{"formula": "Tl2Zn3TcF12", "sg": "R-3m", "xc": "r2SCAN", "mean net atomic charge of Tl from Bader analysis [e]": 0.91, "mean net atomic charge of Zn from Bader analysis [e]": 1.53, "mean net atomic charge of Tc from Bader analysis [e]": 2.42, "mean net atomic charge of F from Bader analysis [e]": -0.74}
{"formula": "VMo4", "sg": "C2/m", "xc": "r2SCAN", "average Bader volume per V atom [Å^3]": 11.1, "average Bader volume per Mo atom [Å^3]": 16.2}
{"formula": "Ag5(BF4)F4", "sg": "I-4", "xc": "r2SCAN", "splitting of the top two valence bands [eV]": 0.12}
{"formula": "Rb2Bi2(SeO3)3F2", "sg": "Cm", "xc": "r²SCAN shifted to the HSE06 gap + spin-orbit coupling", "photon energy hν at the 1 per micron onset of direct absorption [eV]": 3.93, "theoretical optical absorption onset relative to Eg [eV]": 0.09, "photon energy hν at the 10 per micron onset of direct absorption [eV]": 4.29, "optical absorption coefficient for vertical transitions at a wavelength of 589 nm [per μm]": 0.00, "ideal PCE at 0.5 μm absorber thickness (direct transitions only) [%]": 0.1}
{"formula": "Zr3CS3", "sg": "P21/m", "xc": "r2SCAN", "K0 [GPa]": 92}
{"formula": "ZnNiCrO4", "sg": "Imma", "xc": "HSE06", "theoretical direct band gap [eV]": 0.51}
{"formula": "cubic RbClO4", "sg": "F-43m", "xc": "r²SCAN + spin-orbit coupling", "valence-band spin splitting [meV]": 0.00, "conduction-electron spin splitting [meV]": 0.00}
{"formula": "CaPt5Ge2", "sg": "Immm", "xc": "r2SCAN", "ρ × λ (worst axis) [×10⁻¹⁶ Ω m²]": 28.9}
{"formula": "CsHgBe2F8", "sg": "C2/m", "xc": "r2SCAN", "mean Hg spin magnetic moment including the spin polarization it induces [Bohr magnetons]": 1}
{"formula": "C13H12N2O5", "sg": "P-1", "xc": "r²SCAN+rVV10", "energy above the convex hull [meV atom⁻¹]": 333, "atomisation energy per atom [eV atom⁻¹]": 4.97, "density ρ [g/cm3]": 1.58}
{"formula": "Ba2Pd6InB", "sg": "R-3m", "xc": "r2SCAN", "reflectivity (450 nm) [%]": 49, "reflectivity (550 nm) [%]": 54, "reflectivity (633 nm) [%]": 53, "reflectivity (650 nm) [%]": 51}
{"formula": "Sc6SiP2S3", "sg": "C2/m", "xc": "r2SCAN", "ε2 at 0.5 eV excluding the intraband (Drude) term": 3.9, "ε2 at 0.75 eV excluding the intraband (Drude) term": 3.2, "ε2 at 1 eV excluding the intraband (Drude) term": 4.2, "ε2 at 1.25 eV excluding the intraband (Drude) term": 5.8, "ε2 at 1.5 eV excluding the intraband (Drude) term": 6.8, "ε2 at 2 eV excluding the intraband (Drude) term": 9.4}